Simulation summary

Compound  Symmetry  System  Functional  Remark  Static k value
Ag₃C₆LiNa₂  R32, #155  uniaxial strain ε = +2.25% along [112̄0]  DFT-PBEsol  -  5.4
O₈Sn₃Ti  Immm, #71  -  DFT-PBEsol  doubtful: two programs disagree under PBEsol  22.0
LiSnBr3  P21/m  +2.25% shear strain between [100] and [010]  DFT-PBEsol  -  14.7
FrLuSe₂  R3̄m, #166  under biaxial strain of +1.6% in the (101̄0) plane, other dimensions fixed  DFT-PBEsol  -  14.7
CdHfN2  R-3m  +0.8% biaxial strain in the (0001) plane  DFT-r2SCAN  doubtful: two programs disagree under PBEsol  74.5
Zn4SSe2Te  P-4m2  -  DFT-r2SCAN  -  9.7
Ba₃S₆Sc₂  I4/mmm, #139  same cell size and shape as Ba₃Lu₂S₆  r2SCAN+D3(BJ)  -  20.1
PoRb₂  I4/mmm, #139  -  r2SCAN+D3(BJ)-ATM  -  5.6
Be₃HgTe₄  P4̄3m, #215  -  DFT (LDA)  doubtful  11.2
CdO₆TeTi  P312, #149  same cell size and shape as MgTiTeO₆  DFT-r2SCAN  -  14.8
MgCdSi2Sb4  I-4  -  DFT-r2SCAN  doubtful  14.1
Cl₆KNa₂Y  R3, #146  -  DFT-PBEsol  -  6.0
chalcopyrite BCuS₂  -  -  r2SCAN+D4  -  9.0
BiIn₄S₁₂Sb₃  Pm, #6  -  DFT-r2SCAN  -  25.9
KO₂RbZn  I4mm, #107  -  DFT-PBEsol  -  7.3
double perovskite La₂NaO₆Ta  -  -  DFT-PBEsol  -  28.0